DFT results

Task: estimate the DFT-PBEsol result for Sm2Rh6BC in Fm-3m.
Answer: theoretical band gap 0.00 eV